DFT results

Within HISS, a substitutional N impurity at the O site next to H at an interstitial site in baddeleyite-type hafnium oxide (on the O site with 3 Hf neighbours at a mean 2.08 Å, net spin 0 μB at charge +2 and 1 μB at charge +1) (remark: a lower electronic state was found; one charge is never the lowest (negative U); the carrier changes its orbital on the way; one vibration describes it poorly; the host also self-traps holes; such barriers missed their lab check, and real ones can be far lower) is found to have a ΔE_b for hole capture, q = +1 (classical, from potential energy curves along the configuration coordinate) of 0.23 eV and a Marcus hole-capture barrier, q = +1 of 0.10 eV.